Ti-Ni-Ag compound Ti4NiAg (P4/mmm, No. 123), in the Ti4NiCu lattice / PBEsol / lowest optical-branch frequency at the BZ center (negative for an imaginary mode): 110.2 1/cm